{"compound": "MnCu2Ga", "space_group": "Fm-3m", "system": "(110) slab, film thickness 8.3 Å", "method": "DFT-r2SCAN", "theoretical band gap Eg [eV]": 0.00}
{"compound": "Cu2CoBr4", "space_group": "I-42m", "system": "(101) slab, film thickness 9.9 Å", "method": "r2SCAN+rVV10", "surface energy [J m⁻²]": 0.25}